First-principles data

At the PBEsol level, Sr3LiPd3 intermetallic (Cmcm) (+1.8% [010]/[100] shear strain) shows a density of states within about 0.4 eV of the Fermi energy of 0.421 states/eV per atom, a strain-induced change in total energy of 0.586 meV/atom and a shear stress τ of 0.426 GPa.

According to LDA, BaSrGeS4 (P21/m) (-1.6% axial strain in the [100] direction) has a calculated direct gap Eg,dir of 2.512 eV.

According to r2SCAN, a sheet of cadmium lead oxide (CdPb5O6) (constrained to the CdSn5O6 lattice) has a ⟨dNN⟩ of 2.226 Å, a geometric thickness (center to center of the outermost atoms) of 2.589 Å and a mean distance d_avg of the 4 nearest atoms from the Pb site of 2.294 Å.

According to PBEsol, Ga7P2As3Sb2 (Cm) (remark: doubtful: the gap is so narrow that the bands may be crossed or inverted) has a calculated bandgap energy of 0.10 eV.

At the HSE06 level, MoPtCo (Cmmm) shows a density of states within about 0.2 eV of the Fermi energy of 0.682 states/eV per atom.

According to r2SCAN, barium strontium niobium oxide (BaSrNb4O12) (P2/m) has a lattice parameter along the a axis of 6.026 Å, a b-axis lattice constant of 3.874 Å, a c lattice constant of 10.50 Å, a ρ of 5.344 g/cm³, a ⟨dNN⟩ of 1.985 Å and an angle between the a and c axes of the conventional cell of 90.72 deg.

At the SCAN0 level, Kr (Fm-3m) shows a calculated direct gap Eg,dir of 9.782 eV. Experimentally, Kr (solid, Fm-3m) has a band gap of 11.6 eV (single crystal).

At the HSE06 level, BiSbTe3 (R3m) (remark: doubtful: it includes the strain energy of another functional's geometry) shows an E_f of 0.06 eV/atom.

According to PBEsol, FeCoCd intermetallic (P3m1) has a volume per atom of 13.5 Å3/atom.

At the LDA level, HfVCr2N2 (Amm2) (on the lattice of HfVMo2N2) shows a calculated bandgap energy of 0.00 eV.

According to HISS, C8H9NOS (P-1) (P = 4.5 GPa) has a calculated direct gap Eg,dir of 4.796 eV and a harmonic average of the effective mass of holes over crystal directions of 1.653 m_0.

According to HSE06+D3, rhombohedral S (R-3) (at 8 GPa) has a calculated bandgap energy of 2.65 eV. When S (native sulfur, Fddd) at ambient pressure is measured, the band gap is 2.6 eV (approximate).